First-principles data

compound; case; functional; remark; open-circuit longitudinal sound velocity along the c axis [km s⁻¹]
wurtzite-type ZnO with manganese substituted on 16.7% of the cation sites; no applied stress, one SQS realization with cell contents Zn40Mn8O48; HSE06; not checked against measurements; 6.39
wurtzite ZnO with Co on 33.3% of the cation sites; stress-free, one quasi-random Zn32Co16O48 cell; HSE06; "not checked against measurements; an electronic state is unsure"; 6.43
wurtzite-type ZnS with calcium substituted on 33.3% of the cation sites; no applied stress, one SQS realization with cell contents Zn32Ca16S48; LDA; not checked against measurements; 4.83
wurtzite-type ZnO with manganese substituted on 33.3% of the cation sites; no applied stress, one SQS realization with cell contents Zn32Mn16O48; HSE06; "not checked against measurements; an electronic state is unsure"; 6.32